Simulation summary

formula & symmetry & method & computed band gap [eV] \\
\hline
Rb8I4Br3Cl & R-3m & hybrid DFT (HSE06) & 4.86 \\
PbHgPd$_{4}$Li$_{2}$ & R$\bar{3}$m & hybrid DFT (HSE06) & 0.00 \\